Calculations on ZnTe (No. 181) (+2.25% strain applied along the [0001] axis) with HSE06 yield a theoretical electronic band gap of 1.36 eV. When unstrained ZnTe (phase not stated) is measured, the band gap is 2.26 eV (300 K, direct; zincblende and wurtzite not distinguished).
With HISS, we obtain for CoCu2Pd2 (P3m1) (at 16 GPa) a theoretical electronic band gap of 0.00 eV.
With HSE06, we obtain for Mg5CdS2Se4 (P1) a theoretical electronic band gap of 3.41 eV.
Calculations on Mg2AuIn (No. 65) with PBEsol yield a theoretical electronic band gap of 0.00 eV.
With LDA, we obtain for AlBAs2 (No. 115) (+1% (001) biaxial strain) a theoretical electronic band gap of 0.68 eV.
Calculations on ScPt2Si2 (No. 12) with HSE06 yield a theoretical electronic band gap of 0.00 eV.
With vdW-DF-C09, we obtain for Ag2YBiTe4 (No. 10) a theoretical electronic band gap of 0.00 eV.
Calculations on Cd2GaBiO6 (R3) (on the lattice of Cd2AlBiO6) with HSE06 yield a theoretical electronic band gap of 1.84 eV.
Calculations on SrMgZn2H7F (No. 38) with mBEEF yield a theoretical electronic band gap of 1.18 eV.
With SOGGA, we obtain for In5AsSb4 (No. 8) a theoretical electronic band gap of 0.00 eV.
Calculations on V2Sn (I4/mmm) (-2% biaxial strain in the (100) plane) with r2SCAN yield a theoretical electronic band gap of 0.00 eV.
With SCAN+rVV10, we obtain for alpha-quartz SiO2 (-1% (0001) biaxial strain) a theoretical electronic band gap of 6.62 eV. In the lab, unstrained SiO2 (quartz, P3121) shows a band gap of 9.0 eV (approximate).
With HSE03, we obtain for CuSn (No. 191) a theoretical electronic band gap of 0.00 eV.
Calculations on BeCdHgSe3 (No. 156) (in the BeCdHgS3 lattice) with LDA yield a theoretical electronic band gap of 0.51 eV.
With LDA, we obtain for Mg2RhAl3 (No. 194) a theoretical electronic band gap of 0.00 eV.
Calculations on TlSe-type KInS2 with CAM-B3LYP yield a theoretical electronic band gap of 5.98 eV.